Simulation summary

r2SCAN+SOC predicts that Li2Ag2MgF6 (C2/m) has a r2SCAN-calculated gap including spin-orbit effects of 2.59 eV.
r2SCAN+rVV10 gives Ba2Bi (I4/mmm) a mean atomic volume of 44.3 Å3/atom.
DFT-r2SCAN predicts that TiNi4Ga3 (P4/mmm) has an imaginary dielectric function ε2 (interband only) at 0.5 eV of 42, an imaginary dielectric function ε2 (interband only) at 0.75 eV of 30, an imaginary dielectric function ε2 (interband only) at 1 eV of 19, an imaginary dielectric function ε2 (interband only) at 1.25 eV of 19, an imaginary dielectric function ε2 (interband only) at 1.5 eV of 14 and an imaginary dielectric function ε2 (interband only) at 2 eV of 19.
DFT-r2SCAN predicts that Y3Pt2Al9 (Immm) (remark: metallic, and in good metals electrons carry most of the heat) has a bulk modulus divided by modulus of rigidity of 1.39, a longitudinal sound velocity of 5.70 km s⁻¹, a speed of sound (transverse waves) of 3.46 km s⁻¹, an average sound velocity of 3.82 km s⁻¹, a Debye temperature of 429 K and a minimum lattice thermal conductivity κ_min of 1.0 W/m·K.
r2SCAN+rVV10 gives Rb3PaS4 (Cmmm) a band center ε_3p − E_VBM of occupied S states of -1.39 eV.
DFT-r2SCAN predicts that Sc2Au3Al5 (Cmc21) has an orbital-resolved DOS at EF for Sc 3d (eV⁻¹ per Sc atom) of 0.57, an orbital-resolved DOS at EF for Au 5d (eV⁻¹ per Au atom) of 0.047 and an orbital-resolved DOS at EF for Al 3p (eV⁻¹ per Al atom) of 0.20.
DFT-r2SCAN predicts that Eu(BF4)Cl (Pmn21) has a valence band edge splitting ΔEv between spin channels of 4.13 eV and an opposite-spin CBM relative to the overall CBM of 0.47 eV.
DFT-r2SCAN predicts that Y3Au2Ga9 (Immm) has an absorption cross section per particle volume (C_abs/V) for a small sphere immersed in water, 400 to 700 nm of 11 μm²/μm³ and an absorption cross section per particle volume (C_abs/V) for a small sphere immersed in water, 700 to 1350 nm of 4.2 μm²/μm³.
r2SCAN+SOC gives Na3Y2(BO3)3 (Amm2) a valence-band spin splitting of 0.00 meV and a SOC-induced conduction-band spin splitting of 0.00 meV.
r2SCAN+rVV10 predicts that Pb3I4Br2 (R-3m) has a CBM effective mass of 0.46 m_0.
DFT-r2SCAN gives the 99Ru nuclear gamma resonance (NGR) spectrum of HfCo4Ru (F-43m) a Ru Mössbauer isomer shift with respect to ruthenium metal of -0.20 mm/s and a quadrupolar coupling constant at the Ru nucleus of 0.00 mm/s.
DFT-r2SCAN predicts that Zn3GaAl (P63mc) has a ρλ figure of merit along the worst transport axis of 8.36 ×10⁻¹⁶ Ω m².
r2SCAN+rVV10 gives Ba3Pt2Zn2As4 (P-3m1) a heat of formation of -0.97 eV atom⁻¹.
DFT-r2SCAN predicts that CaCoOS (P63mc) has an in-plane electron effective mass m*ab of 4.2 m_0 and an electron effective mass along c of 5.4 m_0.
DFT-r2SCAN gives CaFeBN (P4/nmm) an electronic density of states at the Fermi level N(EF) of 0.29 per eV per atom.
DFT-r2SCAN predicts that Sr4HgF10 (I4/m) has an average Sr Bader charge of 1.72 e, an average Hg Bader charge of 1.37 e and an average F Bader charge of -0.82 e.